DFT results

crystal; space group; system; theory; remark; result; lab value
cadmium platinum tin oxide CdPtSn2O6; Cmmm; -1.5% uniaxial deformation along [001]; TM; -; "density of states within about 0.2 eV of the Fermi energy 0.076 states/eV per atom; E_strain 2.159 meV/atom; σ_uniaxial (tensile > 0) -3.248 GPa"; -
TiIrZnCu; F-43m; -; rMS-RPBEl; -; "density of states within about 0.2 eV of the Fermi energy 0.825 states/eV per atom; mean Fermi velocity ⟨v_F⟩ 3.637 10⁵ m/s"; -
Ru2Ta2CN; Pm; -; HISS; -; density of states within about 0.2 eV of the Fermi energy 0.309 states/eV per atom; -
MgAl4 intermetallic; I4/m; -; r2SCAN+D4; -; density of states within about 0.2 eV of the Fermi energy 0.392 states/eV per atom; -
calcium lutetium sulfide CaLuS2; P4/mmm; -; DFT-LDA; -; "density of states within about 0.2 eV of the Fermi energy 0.265 states/eV per atom; mean Fermi velocity ⟨v_F⟩ 8.390 10⁵ m/s"; -
TiTaZn4; P4/mmm; on the lattice of TiVZn4; HSEsol+SOC; -; density of states within about 0.2 eV of the Fermi energy 0.322 states/eV per atom; -
ZrHfPt intermetallic; P4/nmm; -; r2SCAN meta-GGA; -; density of states within about 0.2 eV of the Fermi energy 0.508 states/eV per atom; -
hafnium cobalt boride HfCo2B2; I4/mmm; -; WC; -; density of states within about 0.2 eV of the Fermi energy 0.371 states/eV per atom; -
ordered Sn0.5Ge2.5Pb2; R3m; -; MS-B86bl; -; density of states within about 0.2 eV of the Fermi energy 0.141 states/eV per atom; -
europium rhodium silicide EuRhSi; P4/nmm; -; HSE06 hybrid DFT; doubtful: it relaxed to a cell whose proportions differ from the given one's by over 8%; "density of states within about 0.2 eV of the Fermi energy 0.372 states/eV per atom; electron spin polarization in an energy window around E_F -8.34 %; polycrystalline shear modulus in the Voigt-Reuss-Hill approximation 35.80 GPa; VRH Young's modulus 82.67 GPa; single-crystal elastic constant C11 156.8 GPa; single-crystal elastic constant C12 52.45 GPa"; -
FeV intermetallic; Pm-3m; ε_biax = -3% in the (001) plane; DFT-LDA; -; "density of states within about 0.2 eV of the Fermi energy 1.642 states/eV per atom; mean Fermi velocity ⟨v_F⟩ 2.662 10⁵ m/s; largest single-site spin moment (m_max) 0.000 Bohr magnetons"; unstrained FeV (Pm-3m): ordered moment = 0.9 μB (for Fe, ordered alloy, sublattice average, slight atomic disorder, neutron diffraction)
MgLa2; Cmcm; -1% biaxial strain in the (001) plane; HSE06 hybrid DFT; -; "density of states within about 0.2 eV of the Fermi energy 0.996 states/eV per atom; E_strain 1.288 meV/atom; half-trace of the in-plane stress tensor (compression negative) -0.688 GPa"; -